Simulation summary

We ran DD-r2SCAN on the point defect Hg_Al in w-AlN (net spin 1 μB at charge 0 and 0 μB at charge -1) (remark: such values missed their lab check) and found that its emission FWHM at 0 K for electron capture in charge state 0 is 0.44 eV and its emission bandwidth at 0 K for hole capture by a center of charge -1 is 0.42 eV.
We ran HSE06 on the point defect Nb_i in diamond cubic Si (net spin 3 μB at charge +2 and 2 μB at charge +1) (remark: such values missed their lab check) and found that its emission FWHM at 0 K for electron capture in charge state +2 is 0.11 eV.
We ran DD-r2SCAN on the point defect H_i in o-HfO2 (Pca21, orthorhombic) (net spin 1 μB at charge 0 and 0 μB at charge -1, in a metastable form at charge 0) (remark: one charge is never the lowest (negative U); such values missed their lab check) and found that its emission FWHM at 0 K for electron capture in charge state 0 is 0.68 eV and its emission bandwidth at 0 K for hole capture by a center of charge -1 is 0.55 eV.
When the point defect C_i in alpha-Al2O3 (net spin 1 μB at charge +3 and 0 μB at charge +2) is calculated with HSE06 (remark: the same atoms are lower as another defect; such values missed their lab check), the emission FWHM at 0 K for electron capture in charge state +3 is 0.72 eV.
When the V_Si–Ga_Si complex in zincblende Si0.5Ge0.5 (F-43m, cubic) (an ordered alloy, net spin 0 μB at charge +1 and 1 μB at charge 0) is calculated with r2SCAN (remark: the same atoms are lower as another defect; one charge would lose its carrier to a band; such values missed their lab check), the emission FWHM at 0 K for electron capture in charge state +1 is 0.04 eV.
When W on Ga's site in wurtzite GaN (P63mc) (net spin 0 μB at charge +3 and 1 μB at charge +2) is calculated with r2SCAN (remark: such values missed their lab check), the emission FWHM at 0 K for electron capture in charge state +3 is 0.41 eV.
When the point defect Pt_Si in beta-Si3N4 (net spin 1 μB at charge +1 and 0 μB at charge 0) is calculated with r2SCAN (remark: such values missed their lab check), the emission FWHM at 0 K for electron capture in charge state +1 is 0.47 eV.
When the point defect Cu_i in α-quartz SiO2 (net spin 1 μB at charge 0 and 0 μB at charge -1, in a metastable form at charge -1) is calculated with HISS (remark: one charge is never the lowest (negative U); such values missed their lab check), the emission bandwidth at 0 K for hole capture by a center of charge -1 is 0.65 eV.